With OFR2, we obtain for orthorhombic Ba2SiO4 [No. 62] a calculated widest gap near the Fermi level of 4.871 eV and a calculated gap between filled and empty levels of 4.871 eV.
Calculations on the neutral point defect V_Pd (next to 2 Mg, 2 Mo and 8 Pd) in tetragonal Pd6MoMg [No. 123] (supercell size: 32 atoms, reference: pure elements) with PET-OMat-S (machine-learned potential) yield a formation energy of 1.87 eV.
With PBEsol, we obtain for the neutral point defect V_Te (4-fold site) in a sheet of MnTaTe2 (32-atom simulation cell) a work function of 4.32 eV.
With MACE-MPA-0 (machine-learned potential), we obtain for the neutral point defect V_Sn in tetragonal SnAlMg4 [No. 123] (supercell size: 24 atoms, reference: pure elements) a formation energy of 1.77 eV.